DFT results

1. Ta3Nb4 (space group I4/mmm), -1.5% biaxial strain in the (110) plane: HSEsol volume 17.3 Å^3/atom
2. Rb4ClBr3 (space group Pm-3m), -1.2% uniaxial strain along [110]: BEEF-vdW strain energy Es 0.307 meV atom⁻¹, σ_uniaxial (tensile > 0) -0.160 GPa
3. Li5CuO4 (space group No. 12), (100) biaxial strain, ε = -1.5%: hybrid DFT (HSE06) volume 9.2 Å^3/atom
4. Mg2BeZnS4 (space group No. 160), at the lattice parameters of Mg2BeCdS4: hybrid DFT (HSE06) theoretical smallest valence-to-conduction band gap at the same k-point 3.764 eV